Computed values

monoclinic As2Se3 (P21/c), W on As's site, on the 4e site with 3 Se neighbours at a mean 2.43 Å
functional: HSE
r_min(W–Se), charge state q = -1: 2.39 Å
W dopant offset from the lattice site at q = -1: 0.90 Å